formula & space group & system & theory & electron affinity χ [eV] \\
\hline
AlMg₂NaSe₄ (100) & I4̄2m & film 9.4 angstroms in thickness & BLYP+D3 & 3.36 \\
GaBiSe₃ (010) & P2₁/m & film 3.9 angstroms in thickness & r2SCAN & 3.60 \\
Bi₂CaO₆ (112̄0) & P3̄1m & film 5.5 angstroms in thickness & PBEsol & 6.39 \\
KCl₂ (010) & C2/m & film 4.3 angstroms in thickness & TASK & 3.10 \\
scheelite-type RbO₄I (001) & - & film 9.7 angstroms in thickness & BLYP & 4.63 \\
AlRbO₂ (110) & I4̄2d & film 15.8 angstroms in thickness & HSE12s & 1.20 \\
HgBiAs & - & (11-20) film, about 8 Å thick, with Cd for the outermost Hg & PBEsol & 3.94 \\
AlBN2 & P-4m2 & (100) surface, 9.8 Å film & LAK & 3.00 \\
GaCd₂AgSe₄ (100) & I4̄2m & film 9.0 angstroms in thickness & HISS & 4.53 \\
PbCl₂ & - & (001) surface slab, thickness of about 9 Å, with substitution of the outermost Cl by Br & rev-vdW-DF2 & 3.67 \\
V₂MgO₆ (001) & C2/c & film 10.8 angstroms in thickness & PBEsol & 5.46 \\
Cu2InAlTe4 & I-42m & (100) surface, 9.1 Å film & PBEsol & 3.98 \\